formula	system	method	remark	result
formation of Nb(N(CH$_{3}$)$_{2}$)4(SiH$_{3}$) and SiH$_{3}$N(CH$_{3}$)$_{2}$ from Nb(N(CH$_{3}$)$_{2}$)5 and Si$_{2}$H$_{6}$ in the gas phase	-	ωB97X-D3(BJ)	-	activation entropy at 298 K and 1 bar (from separated reactants, singlet path) -225.4 J/(mol K); zero-point contribution to the activation enthalpy (from separated reactants, singlet path) 21.1 kJ/mol
gas-phase abstraction Cu(hfac)(cod) + H → Cu(cyclo[CH2CH2CHCHCH2CHCHCH])(hfac) + H2	cod: 1,5-cyclooctadiene, hfac: hexafluoroacetylacetonate	ωB97X-D3(BJ)	-	activation entropy at 298 K and 1 bar (from separated reactants, doublet path) -94.6 J/(mol K); zero-point contribution to the activation enthalpy (from separated reactants, doublet path) -6.9 kJ/mol
ligand exchange Ti(N(CH$_{3}$)$_{2}$)4 + SiH(CH$_{3}$)$_{3}$ → TiH(N(CH$_{3}$)$_{2}$)3 + Si(CH$_{3}$)$_{3}$(N(CH$_{3}$)$_{2}$) in the gas phase	-	ωB97X-D3(BJ)	-	activation entropy at 298 K and 1 bar (from separated reactants, singlet path) -223.8 J/(mol K); zero-point contribution to the activation enthalpy (from separated reactants, singlet path) 13.8 kJ/mol
formation of RuH$_{2}$(C$_{2}$H$_{5}$)I(PF$_{3}$)$_{3}$ from RuH$_{2}$(PF$_{3}$)$_{3}$ and CH$_{3}$CH$_{2}$I by gas-phase oxidative addition	-	ωB97X-D3(BJ)	-	activation entropy at 298 K and 1 bar (from separated reactants, singlet path) -199.4 J/(mol K); zero-point contribution to the activation enthalpy (from separated reactants, singlet path) 1.7 kJ/mol
the gas-phase protolysis SiF4 + CH3C(O)OH → SiF3OC(CH3)(O) + HF	-	ωB97X-D3(BJ)	-	activation entropy at 298 K and 1 bar (from separated reactants, singlet path) -160.0 J/(mol K); zero-point contribution to the activation enthalpy (from separated reactants, singlet path) -0.4 kJ/mol
protolytic elimination of HF from WOF$_{4}$ + CH$_{3}$SH to form WO(CH$_{3}$S)F$_{3}$ in the gas phase	-	ωB97X-D3(BJ)	-	activation entropy at 298 K and 1 bar (from separated reactants, singlet path) -162.1 J/(mol K); zero-point contribution to the activation enthalpy (from separated reactants, singlet path) -2.0 kJ/mol
the gas-phase protolysis SiH2Cl2 + PH3 → PH2SiH2Cl + HCl	-	ωB97X-D3(BJ)	-	activation entropy at 298 K and 1 bar (from separated reactants, singlet path) -135.6 J/(mol K); zero-point contribution to the activation enthalpy (from separated reactants, singlet path) -0.2 kJ/mol
protolytic elimination of HI from Hf(OH)$_{2}$I$_{2}$ + H$_{2}$O to form Hf(OH)$_{3}$I in the gas phase	-	ωB97X-D3(BJ)	-	activation entropy at 298 K and 1 bar (from separated reactants, singlet path) -141.1 J/(mol K); zero-point contribution to the activation enthalpy (from separated reactants, singlet path) -10.2 kJ/mol
gas-phase protolysis Rh(C2H4)2(acac) + N2H4 → Rh(NH2NH)(C2H4)2 + Hacac	Hacac: acetylacetone (enol), acac: acetylacetonate	ωB97X-D3(BJ)	-	activation entropy at 298 K and 1 bar (from separated reactants, singlet path) -164.5 J/(mol K); zero-point contribution to the activation enthalpy (from separated reactants, singlet path) 1.0 kJ/mol
the gas-phase oxidative addition CuCp + SiH2Cl2 → Cu(SiH2Cl)CpCl	-	ωB97X-D3(BJ)	-	activation entropy at 298 K and 1 bar (from separated reactants, singlet path) -161.2 J/(mol K); zero-point contribution to the activation enthalpy (from separated reactants, singlet path) 4.2 kJ/mol
the gas-phase ligand exchange SiH3N(CH3)2 + TiCl4 → SiH2ClN(CH3)2 + TiHCl3	-	ωB97X-D3(BJ)	-	activation entropy at 298 K and 1 bar (from separated reactants, singlet path) -202.5 J/(mol K); zero-point contribution to the activation enthalpy (from separated reactants, singlet path) 10.7 kJ/mol
gas-phase oxygen transfer WCp2 + N2O → WOCp2 + N2	-	ωB97X-D3(BJ)	spin-contaminated	activation entropy at 298 K and 1 bar (from separated reactants, singlet path) -149.8 J/(mol K); zero-point contribution to the activation enthalpy (from separated reactants, singlet path) 1.4 kJ/mol
gas-phase silylation Ni(Me-amd)2 + SiH4 → Ni(Me-amd)(SiH3) + HMe-amd	HMe-amd: N,N'-dimethylacetamidine, Me-amd: N,N'-dimethylacetamidinate	ωB97X-D3(BJ)	-	activation entropy at 298 K and 1 bar (from separated reactants, triplet path) -115.9 J/(mol K); zero-point contribution to the activation enthalpy (from separated reactants, triplet path) -3.3 kJ/mol
protolytic elimination of HCl from Sn(OH)Cl$_{3}$ + H$_{2}$O to form Sn(OH)$_{2}$Cl$_{2}$ in the gas phase	-	ωB97X-D3(BJ)	-	activation entropy at 298 K and 1 bar (from separated reactants, singlet path) -160.1 J/(mol K); zero-point contribution to the activation enthalpy (from separated reactants, singlet path) -2.3 kJ/mol
gas-phase addition MoO2Cl2 + SiH3N(CH3)2 → MoO(N(CH3)2)(SiH3O)Cl2	-	ωB97X-D3(BJ)	-	activation entropy at 298 K and 1 bar (from separated reactants, singlet path) -209.2 J/(mol K); zero-point contribution to the activation enthalpy (from separated reactants, singlet path) 9.0 kJ/mol